Calculated properties

Calculations on RbMnVF6 [P312] with PBEsol yield a formation energy per atom of -2.61 eV/atom.
With LAK, we obtain for SrAl2P2 [P63/mmc] a strong-absorption onset (α = 10 μm⁻¹) of 2.322 eV, a reflectance at 589 nm of 31.43 %, a refractive index at 589 nm of 3.534, an imaginary refractive index (589 nm) of 0.239, a refractive index at 193 nm of 1.505 and an imaginary refractive index (193 nm) of 2.548.
Calculations on ilmenite-type LiNbO3 [R-3] (+0.75% uniaxial strain along [1-100]) with PBEsol+DMFT yield a maximum PM-phase persistent d-shell moment of 0.039 μB and a max. d-shell μ_inst of 1.365 μB.
Calculations on CdGe3Se2Te2 [R3m] with SevenNet-0 (machine-learned potential) (remark: without LO-TO splitting) yield a highest phonon wavenumber at q = 0 (without LO–TO splitting) of 174 cm⁻¹.
With HISS+SOC, we obtain for Sb1 V1 Zr1 [#139] an average volume per atom of 19.1 Å³/atom.
With PET-OMAD-S+D3(BJ) (machine-learned potential), we obtain for Ga3 In1 S4 [#160] a G_VRH of 22.27 GPa, a polycrystalline Young's modulus (Hill) of 56.65 GPa, an elastic stiffness c11 of 101.1 GPa, an elastic stiffness c12 of 34.91 GPa, an elastic stiffness c13 of 16.07 GPa and an elastic stiffness c33 of 57.49 GPa.
With HSE06, we obtain for RbRuO2 [C2/c] (at 1.5 GPa) a calculated bandgap energy of 1.05 eV.
With PBEsol0, we obtain for indium arsenate [#14] a calculated bandgap energy of 3.06 eV.
Calculations on Au1 Pd1 Sc1 [#123] with PET-OMAD-S (machine-learned potential) yield a formation energy per atom of -0.85 eV/atom.
With r2SCAN, we obtain for nickel monosilicide [#12] a cell parameter a of 11.11 Å, a b-axis lattice constant of 3.691 Å, a unit-cell edge length c of 4.744 Å, a density of 6.079 g/cm³, a ⟨dNN⟩ of 2.315 Å and a β angle of the conventional unit cell of 102.9 degrees. Measurements on NiSi (orthorhombic, Pnma) find a density of 5.92 g/cm³ (theoretical density).
Calculations on Cd1 O6 S1 Ti1 [#163] with HSE06 yield a calculated bandgap energy of 3.71 eV.
With HSE06, we obtain for Hf1 Nb1 Se4 [#164] a calculated bandgap energy of 0.00 eV.